First-principles data

LDA predicts that the (10-10) surface of CaMg2S3 (space group P-3m1) (9.8 Å film) has an electron affinity χ of 3.76 eV.